At the LC-ωPBE + transition-state theory with a kT/h prefactor level, Si dangling-bond defect of the N_2O≡Si type near the interface of Si$_{4}$O$_{5}$N$_{2}$ on Si(001) (1.9 Å into the amorphous Si4O5N2 from interface 1, total charge 0, reaction: Si• + H2 → Si-H + H) (remark: one path at one site in one model; not checked against measurements) shows a log10 of the zero-point-corrected forward rate per second (at 125 °C) of 6.0, a log10 of the zero-point-corrected forward rate per second (at 400 °C) of 9.1, a log10 of the zero-point-corrected reverse rate per second (at 125 °C) of 9.9 and a log10 of the zero-point-corrected reverse rate per second (at 400 °C) of 11.4.
At the PBEsol ΔSCF on r²SCAN+rVV10 geometries level, a Cl atom (bonded to Hf) of intact adsorbed HfCl4 on bare (0001)-oriented β-Si$_{3}$N$_{4}$ surface (coverage 0.67 per nm²) (remark: its lab check passed, but had no case like this; the surface is metastable, as it has a lower form; partly dissociated, with a bond stretched by over 18%) shows a core-level Cl 2p3/2 binding energy (from the vacuum level of the adsorbate-free surface, calibrated to one measured line) of 203.86 eV.
According to scalar-relativistic Hartree-Fock, a single gas-phase pair of neutral Ne and Fe atoms (lowest electronic state found, spin-unrestricted) (remark: unlike r2SCAN's) has a net number of unpaired spins (1.1 Å apart) of 4 and a net number of unpaired spins (1.2 Å apart) of 4.
According to ωB97M-V/SMD//B3LYP-D4, In-As bond breaking by H2O in the water-solvated In(OH)$_{2}$(H$_{2}$O)-AsH$_{2}$ cluster model of InAs (3 further explicit waters, in pure water, hydrolysis) (remark: this method missed its lab check; the change with temperature is unreliable; the metal has fewer neighbors than in many solids, so may react far more easily than its film; the metal may hold too few waters; ωB97M-V's barriers on metals are below measured ones) has a Gibbs energy barrier at 80 °C (largest rise from the reactants or any minimum reached first) of 108.4 kJ/mol, a log10 of the Eyring rate per bond in s⁻¹ (80 °C, in pure water) of -3.2, a Gibbs energy barrier at 160 °C (largest rise from the reactants or any minimum reached first) of 123.9 kJ/mol and a log10 of the Eyring rate per bond in s⁻¹ (160 °C, in pure water) of -2.0.
At the rev-vdW-DF2 level, the reaction C2* → 2 C* on Sc/Si-terminated ScSi(010) (axes c < a < b) (remark: this method missed its lab check) shows an activation barrier from the adsorbed reactant of 2.56 eV.
At the GGA-PBEsol level, heazlewoodite (nickel subsulfide) (r2SCAN structure) shows a ballistic conductance per area (across the (0001) plane) of 0.376 ×10¹⁵ S/m², a ballistic conductance per area (across the (10-10) plane) of 0.378 ×10¹⁵ S/m², a ballistic conductance per area (across the (11-20) plane) of 0.380 ×10¹⁵ S/m² and a ballistic conductance per area (across the (10-11) plane) of 0.392 ×10¹⁵ S/m².
At the r²SCAN+rVV10 level, one Mn atom on a perfect, vacancy-free 1H-WS$_{2}$ ML sheet (freestanding) (at the transition state for passing through) shows a distance from the sheet's mid-plane of 0.00 Å, a Bader charge of Mn of 0.67 e, a Hirshfeld moment of Mn of 2.17 μB, a net spin moment of 3 μB, a shortest Mn-W distance of 2.25 Å and a shortest Mn-S distance of 2.38 Å.
At the RPBE ΔSCF on r²SCAN+rVV10 geometries level, a C atom (bonded to 3 H and Si) of gaseous trichloro(methyl)silane (SiMeCl3) (isolated molecule) shows a core-level C 1s binding energy (from the vacuum level, calibrated to one measured line) of 290.83 eV and a core-level C 1s binding-energy shift (relative to C bonded to 4 H in gaseous CH4) of -0.01 eV.
According to r²SCAN+rVV10, monolayer GaS on a polar monolayer of α-In2Se3-type Ga2S3 (1×1 on 1×1 cells, the polar layer strained to fit, as the polar layer's dipole switches from away from GaS to toward it) (remark: not checked against measurements) has a change in energy of 0.32 meV/Å², a change in the electrostatic potential step (vacuum above minus below) of 3.179 V and a change in the mean electrostatic potential at GaS's atoms relative to the polar layer's of 1.575 V.
According to r²SCAN+rVV10, the band of the Ru-O stretch of O bonded to Mo and Ru (one mode per cell) at the reacting site after the step MoO2Cl2 → MoOCl2* + O* on bare Ru(0001) (1.0 nm² cell) (remark: the product may have lower forms) has a mean length of the stretching bonds of 2.109 Å, a Cartesian force constant between the bond's two atoms (along the bond) of 5.2 eV/Å² and a share of the named motion in the band of 60 %.
According to r²SCAN+rVV10 + harmonic transition-state theory on rescaled rev-vdW-DF2 geometries and vibrations, inward diffusion of H at the Al-terminated RuAl(100) surface (1.4 H atoms/nm², from its most stable site up to 2.15 Å deep to that 2.15 to 4.3 Å deep, no tunneling) (remark: not checked against measurements; has an imaginary mode, so a lower structure may lie near) has a log10 of the rate constant in s⁻¹ (200 °C) of 9.2, a log10 of the rate constant in s⁻¹ (300 °C) of 9.5 and a log10 of the rate constant in s⁻¹ (400 °C) of 9.7.
At the r²SCAN level, GaN:Te (P6₃mc) with [Te] = 9.2×10²⁰ cm⁻³ (2.08% of N sites) (periodic array of neutral dopants, at the undoped r2SCAN lattice, no spin-orbit coupling) (remark: not checked against measurements) shows a Fermi level above the conduction band edge of 1.135 eV.
According to LAK + Landauer transport, O at the Σ27 (115)[1-10] symmetric tilt grain boundary in fcc Cu (interstitial, 1.0 solute atoms per nm²) (remark: the same calculation in r2SCAN missed its lab check on pure metals' clean boundaries; may depend on the cell's size; may not be converged; the boundary changed form in its last relaxation) has a specific resistance added to the clean boundary's of 0.115 fΩ m², a specific resistance of 0.240 fΩ m², a mean electron reflection probability of 21.3 % and a Landauer conductance per area of 0.8872 ×10¹⁵ S/m².
At the r²SCAN level, an In atom (bonded to 5 O at 2.03 to 2.54 Å) in amorphous InGaZnO4 (defect-free, quenched sample 5) (remark: such values missed their lab check, which had only other elements; a learned potential made the glass) shows a quadrupole coupling C_Q of ¹¹⁵In of 189 MHz and a field-gradient asymmetry η of 0.37.
According to LDA, the antipolar Pbca phase of Hf$_{0.5}$Zr$_{0.5}$O$_{2}$ with Sm substituted on 6.25% of the cation sites and 1.56% of the O sites vacant for charge compensation (stress-free, one quasi-random Hf15Zr15Sm2O63 cell) (remark: not checked against measurements) has an energy relative to the polar Pca21 phase of -11.1 meV per formula unit.
At the RPBE//rev-vdW-DF2 level, CH$_{3}$NH$_{2}$(a) → CH$_{3}$NH(a) + H(a) on the Ir(111) facet (remark: not checked against measurements) shows a reaction energy (each species adsorbed separately) of 0.44 eV.